We ran PET-MAD-S 1.6+D3(BJ) (machine-learned potential) on In9AlGa2Te3Se9 in P31m and found that its formation energy referenced to the P3m1 phases of In$_{3}$GaTeSe$_{3}$ and In$_{3}$AlTeSe$_{3}$ is -1.631 meV atom⁻¹.